First-principles data

Formula & Space group & System & Theory & Result \\
\hline
Ge₄Si & Imma, orthorhombic & biaxially strained by +3% in the (001) plane, cell otherwise fixed & PET-OMat-S (machine-learned potential) & strain energy per atom 17.53 meV/atom; average of the two in-plane principal stresses (tension taken as positive) 3.787 GPa \\
GeTi & Pm3̄m, cubic & - & DFT (PBE) & mean atomic volume 16.4 Å³/atom \\